Simulation summary

A Ga atom (bonded to 4 O; 3.46 Å from the defect) at an O vacancy (charge 0; the missing O was bonded to 1 In, 2 Ga and 1 Zn; nearest metals Ga at 1.5 Å, Ga at 1.7 Å, Zn at 2.2 Å, In at 2.4 Å and Ga at 3.5 Å) in InGaZnO4 in the amorphous phase was studied in LAK on r2SCAN geometries (remark: such values missed their lab check; a learned potential made the glass), where its nuclear quadrupole coupling constant C_Q of ⁷¹Ga equals 17.8 MHz.